Computed values

We ran MACE-MPA-0 (machine-learned potential) on rhombohedral Li<sub>2</sub>TaNbO<sub>6</sub> [R-3, no. 148] and found that its G<sub>Hill</sub> is 95.42 GPa, its Young's modulus (Voigt–Reuss–Hill average) is 233.7 GPa, its C11 is 266.2 GPa, its C12 is 56.09 GPa, its C13 is 94.56 GPa and its C33 is 250.2 GPa.